GaInO3 in R32 by HSE06@PBE -> theoretical widest gap near the Fermi level 3.231 eV, theoretical gap between filled and empty levels 3.231 eV; vs measured: GaInO3 (β-Ga2O3 type, C2/m): band gap = 3.3 eV (approximate)
orthorhombic NbGaO$_4$ in Pmc2$_1$, neutral Ga vacancy (VGa), periodic cell with 24 atoms by DFT (LDA) (remark: doubtful) -> theoretical widest gap near the Fermi level 0.889 eV